Calculated properties

Hf0.5Zr0.5O2:(Ca,Ta) in the polar Pca2₁ phase, on 6.25% and 12.5% of cation sites respectively, stress-free cell, one SQS of composition Hf13Zr13Ta4Ca2O64, uniform +P to -P reversal, polar ↔ spacer layers / HSE06 on r2SCAN+rVV10 geometries / calculated bandgap (at the transition state) 5.01 eV
loss of one H atom from adsorbed CH3NC(CH3)O to the Co(0001) surface, leaving CH3C(O)NCH2* and H* / harmonic transition-state theory on r2SCAN+rVV10//rev-vdW-DF2 (remark: the same calculation in rev-vdW-DF2 missed its lab check on barriers) / log10 k_fwd (s⁻¹) at 200 °C 5.3 / log10 k_fwd (s⁻¹) at 300 °C 6.6 / log10 k_fwd (s⁻¹) at 400 °C 7.6 / base-10 logarithm of the per-site reverse rate constant in s⁻¹ at 300 °C and unit coverages 7.6
gaseous SiHClBr, name: bromochlorosilyl radical / G0W0@ωB97X-D3(BJ)//ωB97X-D3(BJ) (remark: not checked against measurements) / ionisation energy of occupied level 13, counted from the highest, degenerate levels grouped 25.9 eV
GaN (0001) slab carrying 0.75 F per top Ga, ligand transfer F* + Hacac → acac* + HF, which hands acac to a top Ga atom (originally bonded to 3 N and 3 F), periodic surface cell, 1.40 nm² in area / transition-state theory on r2SCAN+rVV10 (remark: this method missed its lab check on barriers; a higher saddle may lie on the way; other bonds change too; the barrier may be largely the molecule's release from another site; the polar slab has an unscreened field; the products lie above the transition state) / log10 of the kinetic constant in s⁻¹ for the adsorbed molecule passing over the barrier at 150 °C 8.0 / log10 of the kinetic constant in s⁻¹ for the adsorbed molecule passing over the barrier at 250 °C 8.9 / log10 of the kinetic constant in s⁻¹ for the adsorbed molecule passing over the barrier at 350 °C 9.5